Simulation summary

Calculations on PtTe2Ti6 (space group P-62m, hexagonal) with r²SCAN yield a DOS within ~0.4 eV of EF of 0.746 states/eV per atom.